Ca1 Ge4 Rh4 Y1 (P4/mmm) | r2SCAN meta-GGA | ρλ along the worst axis: 19.8 ×10⁻¹⁶ Ω m²